At the HISS level, the (010) surface of Sr2SbSnP (P21/m) (17.6 Å film) shows a theoretical electronic band gap of 0.80 eV.
According to r2SCAN, Ca4Pd4As3P (Fmm2) has a theoretical electronic band gap of 0.00 eV.
According to HSE06, Mg3CdZn2Te6 (Cm) has a theoretical electronic band gap of 2.02 eV.
According to PBEsol, Y4PdZn2Al (R-3m) has a theoretical electronic band gap of 0.00 eV.